DFT results

When Sc3SbO7 (Cmcm, No. 63) is calculated with r2SCAN shifted to the HSE06 gap, the refractive index at 589 nm (along a) is 2.04, the refractive index at 589 nm (along b) is 2.05 and the refractive index at 589 nm (along c) is 2.03.
When YAcCr2O8 (F222) is calculated with r2SCAN+U shifted to the HSE06 gap, the refractive index at 589 nm (along a) is 2.44, the refractive index at 589 nm (along b) is 2.26 and the refractive index at 589 nm (along c) is 2.26.
We ran r2SCAN+rVV10 shifted to the HSE06 gap on Tl2IBr3 (Ibam, No. 72) and found that its refractive index at 589 nm (along a) is 2.05, its refractive index at 589 nm (along b) is 3.14 and its refractive index at 589 nm (along c) is 2.10.
When PbC4N6 (Pnma) is calculated with r2SCAN shifted to the HSE06 gap with spin–orbit coupling, the refractive index at 589 nm (along a) is 2.39, the refractive index at 589 nm (along b) is 1.72 and the refractive index at 589 nm (along c) is 1.96.
We ran r2SCAN+rVV10 shifted to the HSE06 gap on Cr2Se3 (R-3m, No. 166) and found that its refractive index at 589 nm (across c) is 5.22 and its refractive index at 589 nm (along c) is 3.72.
We ran r2SCAN shifted to the HSE06 gap on Rb4PtO4 (C2/m, No. 12) and found that its refractive index at 589 nm (at 30° from a) is 1.56, its refractive index at 589 nm (at 53° from c) is 1.96 and its refractive index at 589 nm (at 27° from b) is 2.24.
We ran r2SCAN shifted to the HSE06 gap on AgCuInCl6 (C2, No. 5) and found that its refractive index at 589 nm (along b) is 2.40, its refractive index at 589 nm (nearly perpendicular to the bc plane) is 2.65 and its refractive index at 589 nm (at 8° from c) is 2.86.
We ran r2SCAN+rVV10 shifted to the HSE06 gap on Sr3CdBr6Cl2 (C2/m, No. 12) and found that its refractive index at 589 nm (at 21° from c) is 1.77, its refractive index at 589 nm (at 18° from a) is 1.80 and its refractive index at 589 nm (along b) is 1.80.
When Ac2TeSe2 (P-3m1, No. 164) is calculated with r2SCAN+rVV10 shifted to the HSE06 gap, the refractive index at 589 nm (across c) is 2.71 and the refractive index at 589 nm (along c) is 2.67.
We ran r2SCAN+rVV10 shifted to the HSE06 gap on C7H7BrO (P21, No. 4) and found that its refractive index at 589 nm (along b) is 1.77, its refractive index at 589 nm (along a) is 1.84 and its refractive index at 589 nm (perpendicular to the ab plane) is 1.84.
When Y2O2S (Immm, No. 71) is calculated with r2SCAN shifted to the HSE06 gap, the refractive index at 589 nm (along a) is 2.17, the refractive index at 589 nm (along b) is 1.96 and the refractive index at 589 nm (along c) is 2.09. As measured, Y2O2S (P-3m1) has a refractive index of 2.15 and a refractive index of 2.16.
When CrPO4 (Pnma, No. 62) is calculated with r2SCAN+U shifted to the HSE06 gap, the refractive index at 589 nm (along a) is 1.89, the refractive index at 589 nm (along b) is 1.84 and the refractive index at 589 nm (along c) is 1.89.
We ran r2SCAN shifted to the HSE06 gap on Ti(CO3)2 (P21/c, No. 14) and found that its refractive index at 589 nm (perpendicular to the ab plane) is 1.80, its refractive index at 589 nm (along b) is 2.05 and its refractive index at 589 nm (along a) is 2.07.
We ran r2SCAN+rVV10 shifted to the HSE06 gap on CuInHfTe2Se (Cmcm, No. 63) and found that its refractive index at 589 nm (along a) is 4.82, its refractive index at 589 nm (along b) is 4.72 and its refractive index at 589 nm (along c) is 4.95.
We ran r2SCAN shifted to the HSE06 gap on InRuO4 (P2/c) and found that its refractive index at 589 nm (at 32° from a) is 2.86, its refractive index at 589 nm (along b) is 2.96 and its refractive index at 589 nm (at 35° from c) is 3.06.
When Al2CS (P-4m2, No. 115) is calculated with r2SCAN shifted to the HSE06 gap, the refractive index at 589 nm (across c) is 2.56 and the refractive index at 589 nm (along c) is 2.60.
We ran r2SCAN+rVV10 shifted to the HSE06 gap on FrGd2CuS4 (Cmcm, No. 63) and found that its refractive index at 589 nm (along a) is 2.62, its refractive index at 589 nm (along b) is 2.50 and its refractive index at 589 nm (along c) is 2.71.
When HgCd4Se5 (R3m, No. 160) is calculated with r2SCAN+rVV10 shifted to the HSE06 gap, the refractive index at 589 nm (across c) is 2.65 and the refractive index at 589 nm (along c) is 2.75.
We ran r2SCAN shifted to the HSE06 gap on BiGaZrO5 (C2/c, No. 15) and found that its refractive index at 589 nm (at 20° from c) is 2.21, its refractive index at 589 nm (along b) is 2.28 and its refractive index at 589 nm (at 43° from a) is 2.30.
When Ca2UO5 (P21/c, No. 14) is calculated with r2SCAN shifted to the HSE06 gap with spin–orbit coupling, the refractive index at 589 nm (at 9° from a) is 1.91, the refractive index at 589 nm (along b) is 2.00 and the refractive index at 589 nm (nearly perpendicular to the ab plane) is 2.01.
We ran r2SCAN+rVV10 shifted to the HSE06 gap on Cs2CeS3 (Cmcm, No. 63) and found that its refractive index at 589 nm (along a) is 2.20, its refractive index at 589 nm (along b) is 2.45 and its refractive index at 589 nm (along c) is 2.55.
We ran r2SCAN shifted to the HSE06 gap on Ba2PbIrO6 (C2/m, No. 12) and found that its refractive index at 589 nm (perpendicular to the bc plane) is 1.77, its refractive index at 589 nm (along b) is 2.20 and its refractive index at 589 nm (along c) is 2.43.
When Cs2Er2NpSe6 (C2/m, No. 12) is calculated with r2SCAN+rVV10 shifted to the HSE06 gap, the refractive index at 589 nm (perpendicular to the ab plane) is 2.21, the refractive index at 589 nm (along a) is 2.43 and the refractive index at 589 nm (along b) is 2.43.
When Rb4RuO4 (I4/m, No. 87) is calculated with r2SCAN shifted to the HSE06 gap, the refractive index at 589 nm (across c) is 2.13 and the refractive index at 589 nm (along c) is 1.82.